DFT results

DFT (r2SCAN) gives a Ga atom (bonded to 5 O; 2.39 Å from the defect) at interstitial H (charge -1; as a hydroxyl; nearest metals Ga at 2.4 Å, Ga at 2.4 Å, Ga at 2.7 Å, Zn at 2.8 Å and Ga at 3.1 Å) in amorphous Ga-Zn oxide (Ga:Zn = 2:1) (remark: not checked against measurements; a learned potential made the glass; metals trap two of the electrons; includes a lasting rearrangement of the glass; without the cell's charged background, about 0.2 eV higher per unit of positive charge; with the core hole its sign may differ) an initial-state ΔBE(Ga 1s) vs. the Ga mean in the defect-free film of 0.39 eV and a Ga 1s BE shift (initial state only, same atom, defective minus pristine) of 0.07 eV.